Calculated properties

Calculations on the uncharged aqueous species [WF(OH)$_{3}$(H$_{2}$O)$_{2}$] (triplet, distorted octahedral) with B3LYP-D4/C-PCM with no outer waters yield a bond length from W to F of 2.006 Å, a shortest bond length from W to hydroxide of 1.943 Å, a longest bond length from W to hydroxide of 1.981 Å, a shortest bond length from W to water of 2.198 Å and a longest bond length from W to water of 2.299 Å.